Simulation summary

SrHfSn2O6 (F-43m); r2SCAN meta-GGA (remark: doubtful); hole effective mass (harmonic mean over directions) 1.035 mₑ
C4H12F4O2Se2Pb2 (P-1), at 4.5 GPa; rVV10; hole effective mass (harmonic mean over directions) 4.561 mₑ